Simulation summary

ordered Hf$_{0.8}$Zr$_{0.2}$S$_{2}$ (#164), substitutional tin impurity at the hafnium site (site 2 of 2), 1/12 substitution by PET-OMat-S+D3(BJ) (machine-learned potential) => substitution energy 4.01 eV
AsHf$_{3}$P (#63) by HSE06 => heat of formation -0.93 eV/atom
RhTa$_{5}$ (#65) by r2SCAN+SOC => near-Fermi-level density of states (DOS, window half-width ≈ 0.2 eV) 0.681 states/eV per atom
rock-salt cadmium(II) oxide, substitutional tellurium impurity at the cadmium site, dopant: Te, 12.5% by r²SCAN => near-Fermi-level density of states (DOS, window half-width ≈ 0.4 eV) 0.080 states/eV per atom
CN$_{4}$NbTi$_{4}$ (#139) by r²SCAN => a-axis lattice constant 3.040 angstrom, unit cell dimension c 21.41 angstrom
SrRuAlO6 (P312) by HSE06 => calculated largest gap near E$_{F}$ 1.124 eV, calculated electronic gap between occupied and empty levels 1.124 eV, largest atomic spin magnetic moment 0.599 Bohr magnetons
HfNiPtZn (#119), neutral antisite hafnium on the platinum sublattice, 32-site supercell, all Δμ = 0 relative to the elemental phases by r²SCAN => formation enthalpy 3.17 eV
ScSe$_{4}$Te (#12), nanosheet, layer number N = 1 by LDA => near-Fermi-level density of states (DOS, window half-width ≈ 0.2 eV) 0.598 states/eV per atom